Simulation summary

According to PBEsol, a neutral Pt antisite on the Si site in monoclinic ordered Pt$_2$Ge$_{0.5}$Si$_{0.5}$ (space group C2/m, monoclinic) (24-atom host supercell) has an electronic DOS in a window of about ±0.4 eV centered on the Fermi energy of 0.388 states/eV per atom. At the GFN1-xTB (tight binding) level, N on the C site (site 5 of 8) in rhombohedral MoSi$_7$C$_8$ (space group R3m, rhombohedral) (with 4.17% nitrogen) shows an electronic DOS in a window of about ±0.4 eV centered on the Fermi energy of 0.152 states/eV per atom. According to PBEsol, Mg substituting for Sn in Si2GeSn (space group P3m1) (11.1% Mg) has an electronic DOS in a window of about ±0.4 eV centered on the Fermi energy of 0.147 states/eV per atom. At the PBE level, Al on the Ge site (site 4 of 4) in trigonal Ge$_4$SiC (space group P3m1, trigonal) (1 in every 16 substituted) shows an electronic DOS in a window of about ±0.4 eV centered on the Fermi energy of 0.146 states/eV per atom.